DFT results

## 2H-aluminium nitride, nearest-neighbor Zn_Al–H_i pair, charge 0, C3v symmetry
PBEsol at r2SCAN's lattice results
bond length r(H–N) in the defect centre: 1.029 Å

## β-Si3N4 in P63/m, P on Si's site next to interstitial H, charge 0, Cs symmetry
PBEsol at r2SCAN's lattice results
bond length r(H–N) in the defect centre: 1.019 Å
d(H···N) from the defect H to the closest acceptor it faces: 2.219 Å

## boron nitride (BN) in F-43m, H_i, charge +1, Cs symmetry
r2SCAN results
bond length r(H–N) in the defect centre: 1.004 Å
d(H···N) from the defect H to the closest acceptor it faces: 1.735 Å
total magnetic moment (spin contribution): 0 Bohr magnetons

## α-gallium mononitride, nearest-neighbor Mn_Ga–H_i pair, charge 0, C3v symmetry
RPBE at r2SCAN's lattice results
bond length r(H–N) in the defect centre: 1.024 Å